| compound | functional | remark | result |
|---|---|---|---|
| Yb(110)/MgF2(110) interface | r2SCAN+rVV10 | this method failed a lab check: work of separation | work of separation 0.742 J/m² |
| TaN(10-10) (P-6m2)/NiSi(111) interface | r2SCAN+rVV10 | - | work of separation 2.28 J/m²; shortest distance across 1.79 Å; contact potential 0.902 eV |
| Co2MnSi(111)/Bi2GeTe4(0001) interface | r2SCAN+rVV10 | this method failed a lab check: work of separation | work of separation 1.89 J/m² |
| I4/mmm MoSi2(001) on P213 OsSi(100) | r2SCAN+rVV10 | this method failed a lab check: work of separation | work of separation 4.24 J/m² |
| Te(10-10)/ZnSnO3(11-20) interface | r2SCAN+rVV10 | - | work of separation 0.632 J/m²; shortest distance across 2.24 Å; interface dipole -1.17 eV |
| P63/mmc Mg(0001) on R-3m Bi2Te3(0001) | r2SCAN+rVV10 | this method failed a lab check: work of separation | work of separation 0.527 J/m² |
| Ge4As2Te7(0001)/CaMg2Sb2(0001) interface | r2SCAN+rVV10 | - | work of separation 0.458 J/m²; shortest distance across 2.98 Å; interface dipole 0.119 eV |
| Ru(0001)/BaWO4(001) | r2SCAN+rVV10 | this method failed a lab check: a work of adhesion's change between two substrates | work of separation 0.890 J/m²; work of adhesion (at most twice the metal's surface energy) 0.886 J/m²; contact angle 137 degrees |
| Fm-3m ErAs(100) on F-43m AgI(100) | r2SCAN+rVV10 | this method failed a lab check: work of separation | work of separation 0.599 J/m² |
| RuS2(100)/LiCl(100) interface | r2SCAN+rVV10 | - | work of separation 0.318 J/m²; shortest distance across 2.60 Å; interface dipole 0.645 eV |
| Au(111)/Ba2OTe(001) interface | r2SCAN+rVV10 | this method failed a lab check: work of separation | work of separation 0.820 J/m² |
| AgCl(100)/WO3(001) interface | r2SCAN+rVV10 | - | work of separation 0.279 J/m²; shortest distance across 2.43 Å; interface dipole -0.910 eV |